First-principles data

TaNb₂P₃ (C2, monoclinic)
functional: GGA-PBE
remark: doubtful: it includes the strain energy of another functional's geometry
ΔH_f: -1.00 eV/atom

anatase TiO2 (I41/amd), +1.2% biaxial strain in the (001) plane
functional: GGA-PBE
lowest Γ-point phonon frequency excluding acoustic modes (imaginary reported as negative): 87.34 cm⁻¹
relative permittivity ε_r (electronic contribution, averaged over directions): 6.758
mean long-wavelength refractive index: 2.600
signed birefringence (n_ε − n_ω): -0.093
experimental value: unstrained TiO2 (anatase, I41/amd): electronic permittivity = 6.25 (at 600 nm), refractive index = 2.554 (at 589 nm), size of the birefringence = 0.073 (at 589 nm)